## In3AlAs4 (space group P-43m), Sb at the Al position (SbAl), an ordered alloy, with the pure elements as reservoirs
rev-vdW-DF2 with HSE06 band edges results
remark: not checked against measurements
midgap formation energy: 2.11 eV
stable charge state q at midgap E_F: 2 e

## clean RuAl(110) surface, B atom (bonded to 3 Cl) of intact adsorbed BCl3, coverage 1.00 per nm²
r²SCAN ΔSCF on r²SCAN+rVV10 geometries results
remark: its lab check passed, but had no case like this; at best metastable, as a reacted form is lower
Fermi-referenced B 1s XPS binding energy calibrated to a single measured peak: 191.65 eV

## amorphous Ta2O5 with 4.7 OH per nm², reaction O-[C3H9Si]* + Hf(NMe2)4 → O-Hf(NMe2)3* + [C3H9Si]NMe2 (Hf(NMe2)4 = tetrakis(dimethylamido)hafnium) at a full inhibitor layer of (dimethylamino)trimethylsilane (bound by SiMe3(NMe2) + H* → SiC3H9* + C2H7N; 3.9 per nm²), less one molecule per cell,, 1.27 nm² cell
HSE06-D3(BJ)//r²SCAN+rVV10 results
remark: not checked against measurements; from a constrained structure, not a true saddle; one patch of a glass that a learned potential made; the slab has a lower form
TS energy relative to separated reactants: 1.39 eV
transition-state energy relative to the adsorbed state: 2.09 eV

## YCo2B2 (space group I4/mmm), r2SCAN structure
r²SCAN with spin–orbit coupling results
areal ballistic conductance for transport normal to the (001) plane: 0.665 ×10¹⁵ S/m²
areal ballistic conductance for transport normal to the (100) plane: 0.428 ×10¹⁵ S/m²
areal ballistic conductance for transport normal to the (110) plane: 0.476 ×10¹⁵ S/m²
areal ballistic conductance for transport normal to the (101) plane: 0.478 ×10¹⁵ S/m²
areal ballistic conductance for transport normal to the (111) plane: 0.484 ×10¹⁵ S/m²

## dissociative (e,2e) reaction of gas-phase SiHFClBr leading to neutral SiFClBr and the H⁺ ion
CCSD(T)//ωB97X-D3(BJ) results
remark: not checked against measurements
thermodynamic threshold (T = 0 K): 17.59 eV

## SnO2 (P42/mnm) with Br on 3.12% of the O sites (1.7×10²¹ cm⁻³), periodic array of neutral dopants, at the undoped r2SCAN lattice, site symmetry m, no spin-orbit coupling
r²SCAN results
remark: not checked against measurements; another form is close in energy, and other methods may prefer it
Fermi energy measured from the bottom of the conduction band in the dopant-free host with as many added electrons and a uniform neutralizing background: 1.587 eV

## amorphous multicomponent oxide with In, Ga and Zn cations in a mole ratio of 2:3:1, O atom (bonded to 1 In and 2 Ga; 3.71 Å from the defect) at an O vacancy (charge 0; the missing O was bonded to 1 In and 2 Ga; nearest metals In at 1.4 Å, Ga at 2.0 Å, Ga at 2.5 Å, Zn at 3.5 Å and Ga at 3.5 Å)
r²SCAN results
remark: such values missed their lab check; a learned potential made the glass
¹⁷O quadrupole coupling constant (C_Q): 3.58 MHz
quadrupolar asymmetry parameter η_Q: 0.44

## antipolar Pbca ZrO2 co-doped with 3.12% Nb on the cation sublattice and 1.56% N on the anion sublattice, stress-free, one quasi-random Zr31NbO63N cell
LDA results
remark: not checked against measurements
E − E_Pca2_1: -9.8 meV per formula unit

## amorphous In-Ga-Zn oxide (In:Ga:Zn = 1:2:1), Ga atom (neighbours O at 1.81, 1.82 and 1.90 Å; H at 1.61 Å; nearest metal Zn at 2.77 Å; 1.61 Å from the defect) at an O vacancy holding one H (charge +1; as H on metal; the missing O was bonded to 1 In, 2 Ga and 1 Zn; nearest metals Ga at 1.8 Å, Ga at 2.1 Å, In at 2.2 Å, Zn at 2.4 Å and Zn at 3.6 Å)
LAK ΔSCF on r²SCAN geometries results
remark: not checked against measurements; a learned potential made the glass; without the cell's charged background, about 0.2 eV higher per unit of positive charge
Ga 2p core-level binding energy shift relative to the Ga average in the defect-free film: 0.04 eV

## La-doped wurtzite GaN with La on 16.7% of cation sites, (0001) film at +3% biaxial strain, one quasi-random Ga40La8N48 cell
GGA-PBEsol results
remark: not checked against measurements
c-axis longitudinal speed of sound under open-circuit conditions: 6.53 km/s

## gas-phase dissociation Ru(PhEt)(chd)⁻ → Ru(PhEt)⁻ + chd, PhEt: ethylbenzene, chd: 1,3-cyclohexadiene
ωB97M-V//ωB97X-D3(BJ) results
remark: not checked against measurements; the ion is at best metastable
energy of dissociation at 0 K: 2.57 eV

## (001)-oriented SrRuO3/P4mm-BaTiO3/SrRuO3 heterostructure with RuO2-terminated electrodes under short-circuit boundary conditions, 17 cation planes thick, ending in BaO, cubic perovskite SrRuO3 strained to fit the film, abrupt single-domain model, with Sr in place of all the outermost cations at its top interface, at the bottom electrode
PBEsol with a finer k-mesh on r²SCAN+rVV10 geometries results
remark: the same calculation in r2SCAN+rVV10 missed its lab check; sensitive to spin; a band edge may be pinned at the Fermi level; includes any change in the interface's bonding
change in electron Schottky barrier height on polarization reversal (P away from minus toward the electrode): 0.67 eV